Calculated properties

formula; symmetry; method; volume [Å³ per atom]
Zn2PCl; P3m1, #156; r2SCAN+rVV10; 22.0